DFT results

Q: What does r²SCAN ΔSCF on r²SCAN+rVV10 geometries give for a C atom (in C2H6Al; bonded to 3 H and Al, and to Ti of the surface) of reacted AlHMe2 (split into C2H6Al (on Si and Ti) and H (on Si and Ti)) on clean C54 TiSi<sub>2</sub>(001) surface (coverage 0.64 per nm²) (remark: its lab check passed, but had no case like this; the thin slab distorts; the surface is metastable, as it has a lower form; other products may be lower)?
A: The C 1s BE (vs. E<sub>F</sub>, one-point calibration to experiment) is 284.31 eV.

Task: estimate the HSE result for a Ga atom (bonded to 3 N at 1.86 to 1.87 Å; 2.4 Å from the defect's centre; 6.0 Å into the GaN from the interface at the Ga face (0001) of GaN) at an N vacancy (charge +3; 6.2 Å into the GaN from the interface at the N face (000-1) of GaN) in a stack of fully strained Al<sub>0.25</sub>Ga<sub>0.75</sub>N epilayer on GaN(0001) (remark: one small model of the interface; the alloy is an ordered stand-in).
Answer: IAO-derived net atomic charge q(Ga) in the ground state 0.88 e

Q: What does r²SCAN ΔSCF on r²SCAN+rVV10 geometries give for a Cl atom (in Cl3Ti; bonded to Ti) of the adsorbed product of the step O-H* + TiCl4 → O-TiCl3* + HCl on La<sub>2</sub>O<sub>3</sub>(0001) (hexagonal, hydroxylated, 10.0 OH/nm²) (coverage 0.83 per nm²) (remark: its lab check passed, but had no case like this; one of several forms of this termination; the surface is metastable, as it has a lower form; the product may have lower forms; a little less sure, as it converged slowly)?
A: The Cl 2p3/2 BE (vs. E<sub>vac</sub> of the adsorbate-free surface, one-point calibration to experiment) is 201.61 eV.

Task: estimate the HSE06 on r²SCAN geometries result for an In atom (bonded to 5 O; 3.84 Å from the defect) at an O vacancy holding one H (charge -1; as H on metal; the missing O was bonded to 4 In; nearest metals In at 1.7 Å, In at 1.8 Å, In at 2.2 Å, In at 2.4 Å and Zn at 3.2 Å) in a-InGaZnO (In:Ga:Zn = 5:1:3) (remark: such values missed their lab check, which had only other elements; a learned potential made the glass; it may ionize in a larger cell; metals trap two of the electrons, and in HSE06 such forms are almost never as stable as charge +1).
Answer: quadrupole coupling constant C_Q of ¹¹⁵In -231 MHz

Q: What does HISS give for a regular O atom (as a self-trapping site) near the interface of SiO2 on the polar faces of 4H-SiC (1.0 Å into the amorphous SiO2 from interface 1, the Si face, (0001), of 4H-SiC against SiO2, at a site bonded to 2 Si) (remark: one site in one model; shallow levels aren't counted)?
A: The charge state stable throughout the bandgap of 4H-SiC is 0.00 e.

Q: What does HSE06-D3(BJ)//r²SCAN+rVV10 give for a neutral Bi atom on Si's site in clean Si(001)-(2×1) with its surface layer replaced by P (2.36 nm² cell) (remark: r2SCAN+rVV10 missed its lab check; includes a rearrangement of the surface; its electronic state is in doubt)?
A: The third-layer segregation energy under a dimer row, referenced to the ninth layer, negative if favourable is 0.31 eV.

Q: What does r²SCAN with semicore states give for an In atom (bonded to 6 O at 2.12 to 2.36 Å) in amorphous oxide of In and Zn in the atomic ratio 1:1 (defect-free, quenched sample 6) (remark: such values missed their lab check, which had only other elements; a learned potential made the glass)?
A: The quadrupole coupling constant C_Q of ¹¹⁵In is 198 MHz.

Task: estimate the r²SCAN result for the substitutional Al-Co pair (both on Cu sites) in copper (space group No. 225) (108-site supercell, 3.57 Å apart, on lattice sites 3.57 Å apart, sharing 4 host neighbours) (remark: a lower filling of the d orbitals may be missing).
Answer: Al site moment, m(Al) 0.00 μ_B and Co site moment, m(Co) 1.88 μ_B

Q: What does RPBE//rev-vdW-DF2 give for HCOO* on C<sub>6</sub>H<sub>6</sub>-precovered Mo(110), 1.7 C<sub>6</sub>H<sub>6</sub> nm⁻² (1.75 nm² cell) (remark: the same calculation in rev-vdW-DF2 missed its lab check on clean surfaces)?
A: The ΔE<sub>f</sub> (vs. H<sub>2</sub>O(g), CH<sub>4</sub>(g), H<sub>2</sub>(g)) is 1.12 eV.

Q: What does HSE06 (partly with r²SCAN force constants) + T-matrix and Boltzmann transport give for cobalt at an interstitial site (Co<sub>i</sub>) in wurtzite aluminum nitride (space group No. 186) (charge +1, 2 unpaired electrons, no free-carrier scattering, 1e20 defects/cm³, averaged over directions) (remark: the same calculation in r2SCAN missed its lab check on dopants that give free carriers; the defect's scattering is probably a little low; leaves out scattering by the defect's spin or reorientation)?
A: The lattice thermal conductivity κ<sub>L</sub> at room temperature for a boundary mean free path of 20 nm is 27.7 W/(m·K), the lattice thermal conductivity κ<sub>L</sub> at room temperature for a boundary mean free path of 100 nm is 56.5 W/(m·K) and the lattice thermal conductivity κ<sub>L</sub> at room temperature for a boundary mean free path of 1000 nm is 95.5 W/(m·K).

Task: estimate the HSE06 on r²SCAN geometries result for an O atom (bonded to 1 In and 2 Zn; 2.73 Å from the defect) at interstitial H (charge -1; as H on metal; nearest metals Zn at 1.6 Å, Zn at 1.7 Å, Zn at 2.7 Å, In at 2.9 Å and Zn at 3.2 Å) in amorphous In-Zn oxide (In:Zn = 1:3) (remark: such values missed their lab check; a learned potential made the glass; usually not the lowest form at this charge; includes a lasting rearrangement of the glass).
Answer: C_Q(¹⁷O) -3.52 MHz

Q: What does rev-vdW-DF2 give for the reaction Si2Cl6* → 2 SiCl3* on Ni-terminated δ-Ni2Si(100) (axes b < a < c) precovered with 13.4 Si per nm² (1.05 nm² cell) (remark: this method missed its lab check on clean surfaces' barriers; the surface itself rearranges; a lower path, on which other bonds change too, may exist; only an estimate, as no saddle converged)?
A: The reverse activation barrier from the separately adsorbed products is 2.43 eV.

Q: What does rev-vdW-DF2 give for the band of the bend of CH bonded to two O (mixed with the O-C stretch of CH bonded to two O; the higher in wavenumber of 2 such; one mode per cell) at the reacting site after the step O-HfCl3* + HCOOH → O-HfCl2(O2CH)* + HCl (earlier: HfCl4 binds at O-H and loses Cl as HCl) on hydroxylated α-cristobalite SiO<sub>2</sub>(101) (single silanols, 4.9 OH/nm²) (1.6 nm² cell) (remark: not checked against measurements; the product may have lower forms)?
A: The surface-normal component of the infrared intensity per cell is 50 km/mol.

Q: What does harmonic transition-state theory on rev-vdW-DF2 give for the reaction AlH(CH3)2* → AlH(CH3)* + CH3* on Al-terminated RuAl(100) precovered with 2.5 acac per nm² (1.61 nm² cell, acac: acetylacetonate) (remark: this method missed its lab check on clean surfaces' barriers; the layer rearranges into a higher form than its reference, and a lower one may exist)?
A: The log10 of the rate constant of the forward reaction in s⁻¹ at 200 °C is 0.8, the log10 of the rate constant of the forward reaction in s⁻¹ at 300 °C is 2.9, the log10 of the rate constant of the forward reaction in s⁻¹ at 400 °C is 4.4, the log10 of the reverse rate coefficient in s⁻¹ per surface site at 300 °C, for unit coverages of the reacting species is -4.5 and the decadic logarithm of the reactive sticking coefficient at 300 °C in the absence of blocking by the layer is -3.4.

Task: estimate the DD-RSH-CAM result for an arsenic-on-oxygen substitution (As<sub>O</sub>) in HZO (space group No. 2) (an ordered alloy, on the 2i site with 1 Hf + 2 Zr + 1 O neighbours at a mean 2.20 Å).
Answer: nearest-neighbour As–Hf distance, charge state -3 2.47 Å and off-center displacement of As (charge state -3) 1.35 Å

Task: estimate the HSE result for interstitial gallium diffusion in quartz-type germanium dioxide (path: the lowest for long-range travel along one line, charge +3) (remark: a rival form or path lies close; not checked against measurements).
Answer: minimum eigenvalue of ΔP<sub>ij</sub> = P<sub>ij</sub>(saddle) − ⟨P<sub>ij</sub>(ground state)⟩, averaged over orientations, P being the elastic dipole tensor (positive for expansion) -2.9 eV, ΔP<sub>2</sub> (ΔP<sub>1</sub> ≤ ΔP<sub>2</sub> ≤ ΔP<sub>3</sub>), principal values of the saddle-point elastic dipole minus the orientation-averaged ground-state dipole, positive = expansive -0.4 eV and maximum eigenvalue of the elastic dipole difference P<sub>saddle</sub> − ⟨P<sub>gs</sub>⟩, with ⟨ ⟩ the average over orientations (positive = expansive) 2.1 eV